DFT results

Within DFT-r2SCAN, InGaAl₂AsPSb₂ [P1] (remark: doubtful) is found to have a CBM effective mass of 0.16 mₑ.

the calcium bismuth sulfide CaBi₂S₄ [R3̄m] was studied in rVV10, where its atomic volume equals 26.0 Å3/atom.